DFT results

1. Sc2ZrNiCu2Ga3 (Amm2, #38): DFT-LDA (remark: doubtful: it includes the strain energy of another functional's geometry) formation energy per atom -0.58 eV/atom
2. Ta5VNi2 (P-4m2): PET-OMat-S (machine-learned potential) formation energy per atom -0.07 eV/atom
3. AgSO4 (I-4, #82): DFT (r2SCAN) formation energy per atom -0.98 eV/atom
4. LaC8 (P6/mmm, #191): DFT-LDA (remark: doubtful: it includes the strain energy of another functional's geometry) formation energy per atom -0.09 eV/atom
5. TiV2Ru (F-43m): DFT-LDA (remark: doubtful: it includes the strain energy of another functional's geometry) formation energy per atom -0.28 eV/atom
6. MgCd4BeS3Te3 (Cm, #8): WC formation energy per atom -0.60 eV/atom
7. AgCu4 (P4/nmm, #129): WC (remark: doubtful: it includes the strain energy of another functional's geometry) formation energy per atom 0.05 eV/atom
8. IrAsTe (Pca21): DFT (r2SCAN) formation energy per atom -0.50 eV/atom